Computed values

crystal; symmetry; case; theory; quadrupole coupling eQVzz/h of ⁶⁷Zn [MHz]; net spin on the atom (in its Voronoi cell) [electrons]
wurtzite ZnO; P63mc; Cr on Zn's site, charge +1, spin 3/2, about Cs symmetry, nucleus: Zn with 4 O at 1.95 to 2.05 Å, 3.21 Å from the atom with the most spin; r2SCAN on HSE06 geometries; 15.6; 0.002